compound & case & theory & remark & parent bulk phase energy with the monoclinic (P21/c) bulk set to zero [meV per cation] \\
\hline
free-standing Hf$_{0.5}$Zr$_{0.5}$O$_{2}$ slab (parent phase: tetragonal P42/nmc, orientation: (112), cation layers: 8) & 3 peroxo-type O adatom(s) per 37 Å² surface cell on each side, layer-by-layer Hf/Zr ordering, indices of the 3.6 × 3.6 × 5.2 Å bulk cell & r²SCAN+rVV10 & not checked against measurements & 94.9 \\
a free-standing (110) film of 6 cation layers cut from tetragonal (P42/nmc) ZrO2 & indexed on a 3.6 × 3.6 × 5.2 Å cell, with 2 NH3 taken up on each face per 26 Å² cell & r²SCAN+rVV10 & not checked against measurements & 60.9 \\
free-standing (101) slab of polar orthorhombic (Pca21) HfO$_{2}$ with 4 cation layers & polar axis along c, 1×2 supercell, 1 O²⁻ transferred from the negative to the positive surface per 73 Å² & HSE06 on r²SCAN+rVV10 geometries & not checked against measurements & 72.4 \\